PBEsol run on Ti2Al5Ge [Cmmm] finished: elastic shear modulus = 93 GPa, Young's modulus E = 220 GPa
r2SCAN run on Ba2Cu3Si [P6/mmm], (11-21) surface finished: surface energy per unit area = 0.61 J/m2
r2SCAN run on Ga7TcSi8O28 [P1] (remark: the magnetic order is undecided) finished: site magnetic moment (max.) = 1.11 μ_B, magnetization = 0.05 T, E(lowest non-FM order) − E(FM) = 0.0 meV per magnetic atom
r2SCAN+rVV10 run on Cs2Ba3Au18 [R-3m] finished: elastic shear modulus = 17 GPa, Young's modulus E = 45 GPa